Relaxed structures from a DFT study of CN on S's site in free-standing monolayer 2H-WS2

They can include metastable forms and reference structures, such as a clean host or a free molecule. Learned potentials proposed many of the starting structures, and made any amorphous part.

A slab (CNS71W36, charge +2, net moment 1 μB), relaxed in r2SCAN+rVV10:
109
Lattice="19.0199 0 0 -9.5099 16.4717 0 0 0 19" pbc="T T F"
S 3.207 1.801 7.789
S 6.358 1.821 7.8
S 9.518 1.828 7.806
S 12.684 1.83 7.821
S 1.579 4.62 7.789
S 4.769 4.583 7.788
S 7.943 4.58 7.798
S 11.112 4.581 7.819
S -0.014 7.312 7.842
S 3.173 7.339 7.8
S 6.353 7.332 7.798
S 9.527 7.329 7.816
S 12.692 7.323 7.841
S -1.596 10.054 7.844
S 1.575 10.062 7.82
S 4.758 10.073 7.806
S 7.939 10.076 7.819
S 11.103 10.074 7.841
S -3.185 12.805 7.844
S -0.012 12.804 7.826
S 3.166 12.809 7.815
S 6.342 12.813 7.821
S 9.523 12.823 7.85
S -4.769 15.547 7.842
S -1.592 15.548 7.82
S 1.582 15.552 7.815
S 4.757 15.557 7.824
S -0.018 1.819 7.886
S 15.861 1.837 7.864
S -1.587 4.529 7.893
S 14.283 4.58 7.85
S -3.167 7.3 7.861
S -4.759 10.063 7.852
S -6.356 12.822 7.861
S -7.966 15.577 7.893
S 7.938 15.562 7.865
W 1.681 2.799 9.345
W 3.169 0.009 9.407
W 6.342 0.002 9.381
W 9.508 0.001 9.373
W 7.934 2.749 9.361
W 11.094 2.745 9.375
W 14.246 2.744 9.403
W 4.781 2.751 9.354
W -3.163 5.476 9.436
W 0.009 5.485 9.407
W 3.187 5.509 9.354
W 6.354 5.496 9.353
W 9.518 5.495 9.371
W 12.682 5.491 9.399
W -4.753 8.231 9.413
W -1.587 8.229 9.412
W 1.59 8.233 9.381
W 4.765 8.241 9.361
W 7.931 8.239 9.371
W 11.1 8.236 9.394
W -3.173 10.977 9.409
W -0.003 10.977 9.39
W 3.168 10.977 9.373
W 6.341 10.977 9.375
W 9.513 10.983 9.399
W 12.676 10.984 9.413
W -7.933 13.737 9.436
W -4.76 13.728 9.412
W -1.592 13.725 9.39
W 1.58 13.721 9.377
W 4.749 13.721 9.38
W 7.914 13.709 9.403
W 3.162 16.467 9.38
W 6.323 16.46 9.41
W 18.976 -0.001 9.475
W 17.412 2.706 9.475
C 0.382 2.051 10.635
S 6.355 1.842 10.928
S 9.506 1.833 10.931
S 12.654 1.821 10.948
S 3.227 1.852 10.94
S 1.633 4.612 10.94
S 4.776 4.587 10.914
S 7.928 4.579 10.922
S 11.086 4.572 10.942
S 3.19 7.326 10.928
S 6.346 7.319 10.922
S 9.506 7.318 10.94
S 1.591 10.062 10.942
S 4.756 10.06 10.931
S 7.919 10.059 10.942
S 0 12.811 10.945
S 3.164 12.803 10.937
S 6.319 12.791 10.948
S -1.584 15.562 10.941
S 1.576 15.553 10.937
S 15.769 1.812 10.98
S -1.565 4.561 11.001
S 14.25 4.568 10.976
S -3.168 7.318 10.982
S 0.015 7.321 10.961
S 12.674 7.317 10.964
S -4.756 10.064 10.972
S -1.58 10.066 10.964
S 11.089 10.061 10.964
S -6.34 12.813 10.981
S -3.167 12.814 10.964
S 9.497 12.801 10.976
S 4.73 15.541 10.953
S 7.871 15.494 10.981
S -7.927 15.58 11.001
S -4.746 15.568 10.961
N -0.533 1.522 11.212

A slab (CNS71W36, charge +1), relaxed in r2SCAN+rVV10:
109
Lattice="19.0199 0 0 -9.5099 16.4717 0 0 0 19" pbc="T T F"
S 3.208 1.8 7.786
S 6.36 1.821 7.796
S 9.518 1.826 7.801
S 12.681 1.829 7.816
S 1.579 4.622 7.786
S 4.771 4.583 7.786
S 7.943 4.58 7.794
S 11.11 4.581 7.814
S 14.28 4.58 7.845
S -0.014 7.315 7.837
S 3.173 7.342 7.796
S 6.354 7.332 7.794
S 9.526 7.329 7.811
S 12.69 7.323 7.835
S -4.758 10.063 7.845
S -1.596 10.056 7.837
S 1.575 10.065 7.814
S 4.757 10.074 7.802
S 7.938 10.075 7.814
S 11.103 10.073 7.835
S -3.183 12.805 7.837
S -0.011 12.804 7.819
S 3.164 12.809 7.809
S 6.341 12.812 7.816
S 9.522 12.821 7.845
S -4.766 15.545 7.837
S -1.59 15.547 7.814
S 1.581 15.551 7.809
S 4.755 15.555 7.819
S -0.019 1.818 7.88
S 15.86 1.837 7.86
S -1.588 4.53 7.889
S -3.168 7.302 7.855
S -6.355 12.821 7.855
S -7.965 15.575 7.889
S 7.937 15.561 7.861
W 1.679 2.798 9.341
W 3.172 0.008 9.403
W 6.344 0.002 9.378
W 4.782 2.75 9.352
W 7.936 2.748 9.359
W 11.092 2.745 9.372
W 14.243 2.743 9.399
W 0.008 5.487 9.403
W 3.188 5.51 9.352
W 6.354 5.497 9.351
W 9.517 5.494 9.369
W 12.682 5.491 9.395
W 15.855 5.478 9.431
W -4.754 8.232 9.409
W -1.587 8.231 9.408
W 1.589 8.237 9.378
W 4.764 8.242 9.359
W 7.932 8.239 9.369
W 11.099 8.237 9.391
W -6.342 10.982 9.409
W -3.173 10.978 9.404
W -0.003 10.977 9.387
W 3.168 10.978 9.37
W 6.34 10.977 9.373
W 9.512 10.981 9.396
W -4.759 13.726 9.408
W -1.589 13.724 9.387
W 1.579 13.722 9.374
W 4.746 13.72 9.377
W 7.913 13.708 9.4
W 11.087 13.736 9.432
W -0.003 16.47 9.37
W 3.161 16.466 9.377
W 6.321 16.46 9.405
W 18.975 0 9.472
W 17.412 2.706 9.471
C 0.38 2.05 10.63
S 6.357 1.841 10.927
S 9.506 1.831 10.931
S 12.652 1.82 10.946
S 3.227 1.852 10.936
S 1.632 4.612 10.936
S 4.776 4.587 10.912
S 7.928 4.579 10.923
S 11.086 4.572 10.942
S 3.189 7.328 10.927
S 6.346 7.32 10.923
S 9.506 7.318 10.94
S 1.59 10.064 10.941
S 4.755 10.061 10.931
S 7.919 10.058 10.942
S 0 12.81 10.946
S 3.162 12.803 10.937
S 6.318 12.791 10.946
S -1.583 15.561 10.942
S 1.575 15.552 10.937
S 15.767 1.812 10.976
S -1.567 4.562 10.997
S 14.248 4.569 10.974
S -3.169 7.32 10.978
S 0.014 7.324 10.958
S 12.674 7.318 10.963
S -4.756 10.064 10.971
S -1.58 10.068 10.963
S 11.09 10.061 10.963
S -6.339 12.811 10.979
S -3.165 12.813 10.963
S 9.496 12.799 10.974
S 4.728 15.54 10.952
S 7.869 15.493 10.977
S -7.926 15.578 10.997
S -4.744 15.566 10.958
N -0.532 1.524 11.214

A slab (CNS71W36, charge -1, net moment 2 μB), relaxed in r2SCAN+rVV10:
109
Lattice="19.0199 0 0 -9.5099 16.4717 0 0 0 19" pbc="T T F"
S 0.001 1.83 7.433
S 3.18 1.826 7.491
S 6.342 1.829 7.526
S 9.511 1.829 7.535
S 12.679 1.829 7.526
S 15.841 1.826 7.491
S -1.586 4.585 7.491
S 1.587 4.585 7.491
S 4.756 4.575 7.522
S 7.926 4.574 7.534
S 11.095 4.574 7.534
S 14.265 4.575 7.522
S -3.169 7.322 7.526
S 0.001 7.326 7.519
S 3.171 7.322 7.526
S 6.34 7.321 7.535
S 9.511 7.32 7.538
S 12.681 7.321 7.534
S -4.754 10.066 7.535
S -1.584 10.068 7.532
S 1.586 10.068 7.533
S 4.755 10.066 7.535
S 7.925 10.066 7.535
S 11.096 10.066 7.535
S -6.338 12.81 7.526
S -3.167 12.81 7.533
S 0.001 12.811 7.535
S 3.169 12.81 7.533
S 6.339 12.81 7.526
S 9.511 12.811 7.522
S 7.917 15.55 7.491
S -7.916 15.55 7.491
S -4.749 15.553 7.519
S -1.582 15.555 7.533
S 1.584 15.555 7.533
S 4.751 15.553 7.519
W 0.001 0.027 9.025
W -1.561 2.731 9.024
W 1.562 2.731 9.024
W 3.162 0.005 9.064
W 6.338 -0.001 9.089
W 9.511 -0.001 9.096
W 12.684 -0.001 9.089
W 15.859 0.005 9.064
W 4.744 2.74 9.076
W 7.922 2.743 9.095
W 11.099 2.743 9.095
W 14.278 2.74 9.076
W -3.159 5.482 9.076
W 0.001 5.48 9.064
W 3.161 5.482 9.076
W 6.336 5.487 9.092
W 9.511 5.489 9.098
W 12.685 5.488 9.092
W -4.751 8.233 9.095
W -1.583 8.233 9.089
W 1.584 8.233 9.089
W 4.752 8.233 9.095
W 7.924 8.236 9.098
W 11.097 8.236 9.098
W -6.339 10.985 9.095
W -3.169 10.981 9.096
W 0.001 10.98 9.096
W 3.17 10.981 9.096
W 6.341 10.985 9.095
W 9.511 10.986 9.092
W -7.926 13.739 9.076
W -4.756 13.729 9.089
W -1.585 13.726 9.096
W 1.586 13.726 9.096
W 4.757 13.729 9.089
W 7.928 13.739 9.076
C 0.001 1.83 10.316
S 3.123 1.833 10.622
S 6.324 1.83 10.65
S 12.698 1.83 10.65
S 15.898 1.833 10.622
S -1.564 4.532 10.622
S 1.565 4.532 10.622
S 4.74 4.566 10.643
S 14.281 4.566 10.643
S -3.161 7.306 10.65
S 0.001 7.3 10.642
S 3.162 7.306 10.65
S -6.348 12.825 10.65
S 6.349 12.825 10.65
S 9.511 12.829 10.643
S -7.951 15.595 10.622
S -4.772 15.566 10.642
S 4.773 15.566 10.642
S 7.952 15.595 10.622
S 9.511 1.83 10.657
S 7.92 4.573 10.657
S 11.101 4.573 10.657
S 6.336 7.317 10.657
S 9.511 7.32 10.66
S 12.685 7.317 10.657
S -4.754 10.066 10.657
S -1.584 10.06 10.657
S 1.585 10.06 10.657
S 4.756 10.065 10.657
S 7.926 10.071 10.657
S 11.095 10.071 10.657
S -3.174 12.814 10.657
S 0.001 12.811 10.659
S 3.175 12.814 10.657
S -1.589 15.558 10.657
S 1.591 15.558 10.657
N -0.001 1.831 11.567

A slab (CNS71W36, charge -1), relaxed in r2SCAN+rVV10:
109
Lattice="19.0199 0 0 -9.5099 16.4717 0 0 0 19" pbc="T T F"
S -0.021 1.842 7.547
S 3.187 1.825 7.558
S 6.347 1.827 7.595
S 9.514 1.829 7.612
S 12.683 1.827 7.614
S 15.869 1.843 7.627
S -1.587 4.552 7.627
S 1.582 4.598 7.567
S 4.754 4.579 7.597
S 7.927 4.575 7.609
S 11.1 4.573 7.615
S 14.278 4.568 7.622
S -3.166 7.319 7.615
S -0.002 7.32 7.612
S 3.169 7.322 7.608
S 6.339 7.322 7.61
S 9.511 7.32 7.614
S 12.684 7.317 7.616
S -4.752 10.063 7.613
S -1.583 10.065 7.614
S 1.586 10.066 7.614
S 4.755 10.065 7.615
S 7.923 10.065 7.611
S 11.096 10.064 7.609
S -6.335 12.806 7.595
S -3.164 12.807 7.606
S 0.003 12.809 7.614
S 3.17 12.81 7.614
S 6.338 12.81 7.608
S 9.507 12.81 7.597
S -7.913 15.544 7.558
S 7.904 15.547 7.567
S -4.751 15.554 7.593
S -1.579 15.553 7.606
S 1.586 15.554 7.614
S 4.754 15.558 7.612
W 3.155 0.008 9.13
W 19.001 0.002 9.087
W 4.75 2.739 9.144
W 1.574 2.76 9.088
W -7.922 13.733 9.144
W 6.34 -0.001 9.16
W 12.679 -0.001 9.177
W -1.552 2.725 9.214
W 7.921 2.742 9.168
W 11.097 2.742 9.177
W 14.266 2.73 9.18
W -3.157 5.497 9.18
W 0.012 5.477 9.167
W 3.157 5.481 9.159
W 6.337 5.489 9.167
W 9.511 5.488 9.174
W 12.685 5.487 9.178
W -4.751 8.235 9.177
W -1.584 8.236 9.177
W 1.585 8.233 9.173
W 4.753 8.232 9.174
W 7.924 8.236 9.174
W 11.097 8.236 9.174
W -6.339 10.985 9.169
W -3.168 10.982 9.174
W 0.001 10.98 9.177
W 3.17 10.981 9.177
W 6.342 10.984 9.175
W 9.51 10.984 9.167
W -4.754 13.726 9.16
W -1.585 13.726 9.172
W 1.586 13.725 9.177
W 4.757 13.727 9.173
W 7.927 13.742 9.16
W 0 16.469 9.174
W 6.358 16.468 9.167
C 0.088 1.783 10.415
S 3.129 1.842 10.688
S 6.325 1.827 10.723
S 9.505 1.829 10.735
S 12.678 1.824 10.744
S 15.849 1.814 10.741
S 1.57 4.527 10.72
S -1.572 4.583 10.741
S 4.745 4.561 10.717
S 7.919 4.572 10.731
S 11.096 4.573 10.738
S 14.275 4.569 10.739
S -3.165 7.325 10.744
S 0.006 7.308 10.733
S 3.165 7.305 10.732
S 6.338 7.315 10.734
S 9.51 7.32 10.736
S 12.682 7.32 10.738
S -4.757 10.071 10.735
S -1.584 10.067 10.74
S 1.586 10.062 10.738
S 4.757 10.064 10.737
S 7.928 10.07 10.735
S 11.095 10.072 10.732
S -6.345 12.826 10.723
S -3.174 12.816 10.733
S -0.001 12.812 10.738
S 3.174 12.812 10.738
S 6.351 12.823 10.732
S 9.517 12.826 10.717
S -7.957 15.586 10.688
S -4.776 15.569 10.708
S -1.592 15.557 10.733
S 1.584 15.555 10.739
S 4.768 15.557 10.733
S 7.959 15.593 10.72
N -0.483 2.11 11.453

A slab (CNS71W36, charge -1, net moment 2 μB), relaxed in HSE06:
109
Lattice="18.9535 0 0 -9.4768 16.4142 0 0 0 19" pbc="T T F"
S 0.001 1.823 7.436
S 3.169 1.819 7.492
S 6.319 1.823 7.525
S 9.477 1.823 7.532
S 12.634 1.823 7.523
S 15.786 1.819 7.491
S -1.58 4.57 7.491
S 1.58 4.569 7.492
S 4.739 4.559 7.521
S 7.898 4.559 7.532
S 11.056 4.559 7.532
S 14.215 4.56 7.519
S -3.159 7.297 7.524
S 0 7.301 7.517
S 3.159 7.297 7.524
S 6.318 7.295 7.532
S 9.477 7.295 7.535
S 12.636 7.296 7.532
S -4.738 10.031 7.532
S -1.579 10.033 7.53
S 1.58 10.033 7.53
S 4.738 10.031 7.532
S 7.897 10.031 7.532
S 11.057 10.031 7.532
S -6.316 12.766 7.525
S -3.157 12.765 7.53
S 0 12.766 7.532
S 3.157 12.765 7.529
S 6.317 12.765 7.524
S 9.477 12.766 7.52
S -7.888 15.496 7.492
S -4.733 15.499 7.518
S -1.578 15.501 7.53
S 1.578 15.501 7.529
S 4.734 15.499 7.517
S 7.889 15.496 7.491
W 0 0.026 9.022
W -1.557 2.723 9.021
W 1.557 2.722 9.022
W 3.152 0.004 9.06
W 6.315 0 9.083
W 9.477 -0.001 9.089
W 12.639 0 9.081
W 15.802 0.004 9.059
W 4.727 2.732 9.071
W 7.894 2.734 9.088
W 11.06 2.734 9.087
W 14.227 2.732 9.069
W -3.15 5.463 9.07
W 0 5.463 9.059
W 3.15 5.463 9.071
W 6.314 5.469 9.086
W 9.477 5.47 9.091
W 12.64 5.469 9.085
W -4.735 8.205 9.088
W -1.578 8.204 9.082
W 1.578 8.204 9.082
W 4.735 8.205 9.088
W 7.896 8.207 9.091
W 11.058 8.207 9.091
W -6.318 10.946 9.088
W -3.158 10.943 9.089
W 0 10.942 9.089
W 3.159 10.943 9.089
W 6.318 10.946 9.088
W 9.477 10.947 9.086
W -7.899 13.69 9.071
W -4.739 13.681 9.083
W -1.58 13.679 9.089
W 1.58 13.679 9.088
W 4.74 13.681 9.081
W 7.9 13.69 9.07
C 0 1.823 10.314
S 3.115 1.827 10.613
S 6.302 1.824 10.639
S 9.477 1.824 10.645
S 12.652 1.824 10.637
S 15.839 1.827 10.612
S -1.56 4.519 10.612
S 1.56 4.519 10.613
S 4.724 4.551 10.633
S 7.893 4.557 10.646
S 11.062 4.557 10.645
S 14.23 4.551 10.632
S -3.151 7.281 10.638
S 0 7.277 10.631
S 3.151 7.281 10.638
S 6.314 7.292 10.646
S 9.477 7.295 10.648
S 12.64 7.291 10.645
S -4.738 10.03 10.646
S -1.578 10.025 10.645
S 1.579 10.026 10.644
S 4.739 10.031 10.645
S 7.898 10.036 10.646
S 11.056 10.036 10.646
S -6.326 12.78 10.639
S -3.163 12.769 10.645
S 0.001 12.766 10.647
S 3.163 12.769 10.644
S 6.326 12.78 10.638
S 9.477 12.783 10.633
S -7.922 15.539 10.613
S -4.754 15.511 10.632
S -1.584 15.504 10.645
S 1.585 15.504 10.644
S 4.754 15.511 10.631
S 7.922 15.539 10.612
N -0.001 1.825 11.564

A slab (CNS71W36, charge -1), relaxed in HSE06:
109
Lattice="18.9535 0 0 -9.4768 16.4142 0 0 0 19" pbc="T T F"
S 0 1.822 7.435
S 3.167 1.822 7.484
S 6.319 1.823 7.514
S 9.477 1.823 7.522
S 12.635 1.823 7.514
S 15.788 1.822 7.484
S -1.58 4.566 7.482
S 1.581 4.567 7.482
S 4.738 4.559 7.51
S 7.898 4.559 7.521
S 11.056 4.559 7.521
S 14.215 4.559 7.51
S -3.158 7.296 7.513
S 0 7.299 7.507
S 3.159 7.296 7.513
S 6.318 7.296 7.521
S 9.477 7.295 7.523
S 12.636 7.296 7.52
S -4.737 10.031 7.521
S -1.579 10.032 7.518
S 1.58 10.033 7.518
S 4.738 10.031 7.521
S 7.897 10.031 7.52
S 11.057 10.031 7.52
S -6.315 12.765 7.512
S -3.157 12.766 7.518
S 0 12.767 7.521
S 3.157 12.766 7.519
S 6.316 12.765 7.512
S 9.477 12.767 7.508
S -7.888 15.497 7.48
S -4.734 15.501 7.508
S -1.578 15.502 7.519
S 1.578 15.502 7.519
S 4.735 15.501 7.508
S 7.888 15.496 7.48
W 0 0.019 9.01
W 3.151 0.007 9.049
W 15.803 0.007 9.05
W -1.559 2.722 9.017
W 1.559 2.723 9.017
W 0 5.461 9.049
W 6.315 0 9.072
W 9.477 -0.001 9.078
W 12.638 0 9.072
W 4.728 2.732 9.062
W 7.894 2.734 9.078
W 11.06 2.734 9.077
W 14.227 2.732 9.062
W -3.15 5.464 9.06
W 3.15 5.464 9.06
W 6.314 5.47 9.075
W 9.477 5.47 9.08
W 12.64 5.469 9.075
W -4.735 8.205 9.076
W -1.578 8.204 9.071
W 1.578 8.204 9.071
W 4.735 8.205 9.076
W 7.896 8.208 9.079
W 11.057 8.208 9.079
W -6.318 10.946 9.076
W -3.158 10.943 9.077
W 0 10.942 9.077
W 3.159 10.943 9.077
W 6.318 10.946 9.076
W 9.477 10.947 9.073
W -7.898 13.689 9.058
W -4.739 13.681 9.071
W -1.58 13.679 9.078
W 1.58 13.679 9.078
W 4.74 13.681 9.071
W 7.899 13.689 9.059
C 0.004 1.85 10.333
S 3.117 1.827 10.606
S 6.303 1.824 10.629
S 9.477 1.824 10.635
S 12.651 1.824 10.628
S 15.836 1.827 10.607
S -1.562 4.521 10.604
S 1.562 4.521 10.605
S 4.725 4.552 10.623
S 7.893 4.558 10.635
S 11.061 4.558 10.635
S 14.23 4.552 10.623
S -3.151 7.282 10.627
S 0 7.276 10.62
S 3.151 7.282 10.627
S 6.314 7.293 10.634
S 9.477 7.296 10.636
S 12.64 7.293 10.634
S -4.738 10.031 10.634
S -1.579 10.026 10.633
S 1.579 10.026 10.633
S 4.739 10.031 10.634
S 7.898 10.037 10.633
S 11.056 10.037 10.633
S -6.325 12.779 10.627
S -3.163 12.769 10.633
S 0 12.766 10.635
S 3.163 12.769 10.633
S 6.326 12.779 10.627
S 9.477 12.783 10.62
S -7.921 15.537 10.601
S -4.755 15.511 10.62
S -1.584 15.504 10.634
S 1.584 15.504 10.634
S 4.754 15.511 10.62
S 7.921 15.537 10.602
N -0.004 1.797 11.565

A slab (CNS71W36, charge -2, net moment 1 μB), relaxed in r2SCAN+rVV10:
109
Lattice="19.0199 0 0 -9.5099 16.4717 0 0 0 19" pbc="T T F"
S 0 1.831 7.43
S 3.179 1.827 7.488
S 6.339 1.828 7.523
S 9.509 1.83 7.535
S 12.679 1.828 7.522
S 15.841 1.827 7.487
S -1.588 4.581 7.492
S 1.586 4.58 7.492
S 4.753 4.573 7.521
S 7.924 4.574 7.533
S 11.093 4.574 7.532
S 14.265 4.572 7.521
S -3.17 7.321 7.521
S -0.001 7.322 7.52
S 3.169 7.321 7.522
S 6.337 7.321 7.533
S 9.509 7.319 7.534
S 12.681 7.321 7.532
S -4.755 10.064 7.534
S -1.585 10.066 7.531
S 1.583 10.067 7.531
S 4.753 10.063 7.534
S 7.923 10.065 7.534
S 11.095 10.065 7.534
S -6.34 12.81 7.522
S -3.17 12.809 7.531
S -0.001 12.809 7.532
S 3.169 12.81 7.531
S 6.338 12.81 7.522
S 9.509 12.812 7.521
S -7.92 15.553 7.492
S -4.753 15.551 7.519
S -1.585 15.555 7.532
S 1.582 15.554 7.532
S 4.751 15.552 7.519
S 7.918 15.552 7.491
W -0.002 0.036 9.025
W -1.562 2.723 9.024
W 1.561 2.722 9.024
W 3.16 0.01 9.061
W 6.334 0.002 9.085
W 9.509 -0.001 9.092
W 12.684 0.002 9.084
W 15.858 0.009 9.061
W 4.743 2.737 9.073
W 7.915 2.742 9.091
W 11.103 2.742 9.09
W 14.276 2.736 9.073
W -3.161 5.485 9.072
W -0.001 5.476 9.062
W 3.159 5.485 9.073
W 6.335 5.488 9.088
W 9.509 5.49 9.093
W 12.684 5.488 9.088
W -4.748 8.229 9.091
W -1.589 8.23 9.085
W 1.588 8.23 9.085
W 4.747 8.229 9.091
W 7.924 8.232 9.094
W 11.094 8.231 9.093
W -6.339 10.989 9.091
W -3.17 10.98 9.092
W -0.001 10.981 9.092
W 3.168 10.98 9.092
W 6.337 10.989 9.091
W 9.509 10.987 9.088
W -7.924 13.738 9.072
W -4.761 13.724 9.085
W -1.585 13.723 9.092
W 1.583 13.723 9.092
W 4.76 13.725 9.085
W 7.923 13.738 9.072
C -0.002 1.824 10.319
S 3.124 1.834 10.623
S 6.322 1.829 10.646
S 9.51 1.83 10.649
S 12.697 1.829 10.645
S 15.895 1.833 10.622
S -1.567 4.529 10.617
S 1.564 4.528 10.617
S 4.738 4.565 10.637
S 11.099 4.573 10.65
S 14.28 4.564 10.636
S -3.163 7.304 10.646
S -0.001 7.298 10.635
S 3.161 7.304 10.647
S 7.925 10.071 10.649
S 11.093 10.07 10.649
S -6.35 12.825 10.646
S 3.175 12.814 10.65
S 6.348 12.825 10.646
S 9.509 12.83 10.636
S -7.954 15.597 10.617
S -4.774 15.564 10.635
S -1.591 15.558 10.649
S 1.589 15.558 10.649
S 4.772 15.565 10.635
S 7.952 15.596 10.617
S 7.919 4.573 10.65
S 6.334 7.317 10.651
S 9.509 7.319 10.654
S 12.685 7.316 10.65
S -4.756 10.063 10.65
S -1.584 10.059 10.651
S 1.582 10.059 10.65
S 4.754 10.063 10.65
S -3.176 12.814 10.65
S -0.001 12.809 10.653
N 0.001 1.832 11.57

A slab (CNS71W36, charge -2, net moment 1 μB), relaxed in HSE06:
109
Lattice="18.9535 0 0 -9.4768 16.4142 0 0 0 19" pbc="T T F"
S 0 1.824 7.435
S 3.167 1.82 7.49
S 6.318 1.823 7.524
S 9.478 1.823 7.533
S 12.636 1.823 7.524
S 15.788 1.82 7.49
S -1.579 4.567 7.491
S 1.579 4.566 7.492
S 4.738 4.558 7.52
S 7.898 4.559 7.532
S 11.056 4.558 7.532
S 14.217 4.558 7.521
S -3.159 7.295 7.523
S 0.001 7.298 7.518
S 3.16 7.295 7.523
S 6.317 7.295 7.532
S 9.478 7.294 7.535
S 12.637 7.296 7.532
S -4.737 10.029 7.533
S -1.579 10.032 7.53
S 1.579 10.031 7.53
S 4.739 10.029 7.533
S 7.897 10.032 7.533
S 11.057 10.031 7.532
S -6.317 12.767 7.524
S -3.158 12.765 7.53
S 0.001 12.765 7.532
S 3.159 12.766 7.531
S 6.318 12.766 7.523
S 9.478 12.766 7.519
S -7.89 15.498 7.492
S -4.734 15.499 7.517
S -1.577 15.502 7.53
S 1.578 15.501 7.53
S 4.736 15.499 7.518
S 7.891 15.499 7.493
W 0.002 0.031 9.021
W -1.555 2.72 9.021
W 1.555 2.718 9.021
W 3.151 0.006 9.056
W 6.313 0 9.079
W 9.478 0 9.086
W 12.641 0.001 9.079
W 15.803 0.008 9.057
W 4.726 2.731 9.067
W 7.893 2.734 9.085
W 11.062 2.734 9.085
W 14.229 2.729 9.068
W -3.147 5.463 9.068
W -0.002 5.46 9.057
W 3.15 5.463 9.067
W 6.314 5.468 9.082
W 9.478 5.47 9.088
W 12.64 5.469 9.082
W -4.734 8.202 9.085
W -1.579 8.202 9.079
W 1.582 8.202 9.079
W 4.734 8.203 9.085
W 7.898 8.206 9.088
W 11.058 8.206 9.088
W -6.317 10.948 9.085
W -3.158 10.942 9.086
W 0 10.941 9.086
W 3.159 10.942 9.086
W 6.318 10.948 9.085
W 9.478 10.949 9.082
W -7.9 13.69 9.067
W -4.741 13.681 9.079
W -1.579 13.678 9.086
W 1.581 13.679 9.086
W 4.744 13.68 9.079
W 7.9 13.69 9.068
C 0.001 1.823 10.314
S 3.115 1.827 10.609
S 6.301 1.824 10.632
S 9.478 1.824 10.639
S 12.654 1.825 10.633
S 15.84 1.827 10.61
S -1.559 4.518 10.609
S 1.559 4.517 10.607
S 4.724 4.55 10.627
S 14.232 4.549 10.626
S 7.893 4.558 10.639
S 11.061 4.557 10.64
S -3.151 7.279 10.634
S 0.001 7.275 10.625
S 3.152 7.28 10.634
S 6.313 7.291 10.639
S 9.478 7.294 10.642
S 12.641 7.292 10.64
S -4.738 10.029 10.639
S -1.578 10.025 10.639
S 1.579 10.024 10.639
S 4.74 10.029 10.639
S 7.899 10.037 10.639
S 11.055 10.036 10.639
S -6.326 12.781 10.633
S -3.164 12.769 10.638
S 0.001 12.765 10.641
S 3.165 12.77 10.638
S 6.327 12.78 10.634
S 9.478 12.784 10.628
S -7.923 15.539 10.608
S -4.754 15.511 10.626
S -1.584 15.505 10.638
S 1.585 15.504 10.639
S 4.756 15.511 10.626
S 7.924 15.541 10.607
N -0.001 1.826 11.565

A slab (CNS71W36, net moment 1 μB), relaxed in HSE06:
109
Lattice="18.9535 0 0 -9.4768 16.4142 0 0 0 19" pbc="T T F"
S 0 1.799 7.607
S 3.165 1.816 7.623
S 6.317 1.828 7.641
S 9.477 1.829 7.643
S 12.637 1.828 7.641
S 15.789 1.816 7.623
S -1.581 4.576 7.601
S 1.582 4.576 7.601
S 4.741 4.561 7.632
S 7.898 4.562 7.641
S 11.056 4.562 7.64
S 14.213 4.561 7.632
S -3.162 7.303 7.628
S 0 7.309 7.621
S 3.162 7.303 7.628
S 6.32 7.299 7.638
S 9.477 7.299 7.642
S 12.634 7.299 7.638
S -4.74 10.037 7.64
S -1.581 10.041 7.634
S 1.581 10.041 7.634
S 4.74 10.037 7.64
S 7.899 10.037 7.645
S 11.054 10.037 7.645
S -6.32 12.773 7.649
S -3.16 12.774 7.642
S 0 12.775 7.64
S 3.161 12.774 7.642
S 6.32 12.773 7.649
S -4.742 15.507 7.646
S -1.58 15.509 7.643
S 1.58 15.509 7.642
S 4.742 15.507 7.646
S 9.477 12.777 7.653
S -7.921 15.514 7.675
S 7.922 15.514 7.675
W -1.572 2.745 9.146
W 1.573 2.745 9.146
W 3.157 0.009 9.207
W 6.317 0.006 9.201
W 9.477 0.006 9.201
W 12.637 0.006 9.201
W 15.797 0.009 9.207
W 4.728 2.738 9.193
W 7.895 2.74 9.2
W 11.059 2.74 9.2
W 14.225 2.738 9.192
W -3.154 5.475 9.18
W 0 5.474 9.166
W 3.155 5.475 9.18
W 6.316 5.474 9.195
W 9.477 5.474 9.199
W 12.638 5.474 9.195
W -4.737 8.21 9.194
W -1.579 8.212 9.185
W 1.58 8.212 9.185
W 4.737 8.21 9.194
W 7.897 8.21 9.2
W 11.057 8.21 9.2
W -6.317 10.945 9.202
W -3.158 10.948 9.197
W 0 10.948 9.194
W 3.159 10.948 9.197
W 6.317 10.945 9.202
W 9.477 10.947 9.206
W -7.894 13.679 9.213
W -4.737 13.684 9.204
W -1.579 13.684 9.2
W 1.58 13.684 9.199
W 4.738 13.684 9.204
W 7.895 13.679 9.213
W 0 0.025 9.262
C 0 1.97 10.422
S 3.124 1.841 10.746
S 15.829 1.841 10.746
S -1.566 4.549 10.726
S 1.566 4.549 10.727
S 4.728 4.565 10.747
S 14.226 4.564 10.746
S -3.152 7.293 10.745
S 0 7.29 10.736
S 3.153 7.293 10.745
S -1.577 10.031 10.75
S 1.578 10.031 10.75
S 6.308 1.832 10.756
S 9.477 1.83 10.758
S 12.646 1.832 10.756
S 7.894 4.564 10.756
S 11.06 4.564 10.756
S 6.314 7.297 10.754
S 9.477 7.297 10.758
S 12.64 7.296 10.754
S -4.734 10.03 10.756
S 4.735 10.03 10.755
S 7.896 10.031 10.761
S 11.058 10.031 10.761
S -6.31 12.765 10.764
S -3.156 12.769 10.758
S 0 12.77 10.755
S 3.156 12.769 10.758
S 6.31 12.765 10.764
S 9.477 12.767 10.772
S -7.869 15.491 10.772
S -4.736 15.51 10.762
S -1.58 15.508 10.758
S 1.58 15.508 10.758
S 4.736 15.51 10.761
S 7.87 15.491 10.771
N 0 1.227 11.399
